First-principles data

compound & symmetry & system & theory & unscreened plasma frequency ω$_{p}$ from the r²SCAN functional [eV] \\
\hline
V$_{2}$TaC & C2/m & spin-orbit: if heavy & the bands' velocities (r2SCAN, with PBEsol's spin-orbit correction) & 4.24 \\